amorphous Ge0.26Si0.34Te0.4 was studied in r²SCAN+rVV10 (remark: a learned potential made the glass; its conductivities tend to be high), where its Cahill-Pohl lower limit to the thermal conductivity at 300 K equals 0.39 W m-1 K-1, its glass-limit thermal conductivity from Cahill's formula for T ≫ Θ_D equals 0.40 W m-1 K-1, its P-wave velocity V_P equals 3.21 km/s and its shear sound velocity equals 1.82 km/s. amorphous SiCaOxNy (Si:Ca = 68:32, O:N = 82:18) was studied in r²SCAN+rVV10 (remark: a learned potential made the glass), where its Cahill-Pohl lower limit to the thermal conductivity at 300 K equals 1.1 W m-1 K-1, its glass-limit thermal conductivity from Cahill's formula for T ≫ Θ_D equals 1.3 W m-1 K-1, its P-wave velocity V_P equals 6.13 km/s and its shear sound velocity equals 3.47 km/s. amorphous Si–B–N–H (10 at.% Si, 52 at.% B, 21 at.% N and 17 at.% H, 1.729 g/cc) was studied in r²SCAN+rVV10 (remark: a learned potential made the glass), where its Cahill-Pohl lower limit to the thermal conductivity at 300 K equals 1.5 W m-1 K-1, its glass-limit thermal conductivity from Cahill's formula for T ≫ Θ_D equals 2.0 W m-1 K-1, its P-wave velocity V_P equals 8.19 km/s and its shear sound velocity equals 4.88 km/s. amorphous Si0.78P0.12La0.1O2.01 was studied in r²SCAN+rVV10 (remark: a learned potential made the glass), where its Cahill-Pohl lower limit to the thermal conductivity at 300 K equals 0.93 W m-1 K-1, its glass-limit thermal conductivity from Cahill's formula for T ≫ Θ_D equals 1.0 W m-1 K-1, its P-wave velocity V_P equals 5.14 km/s and its shear sound velocity equals 3.08 km/s.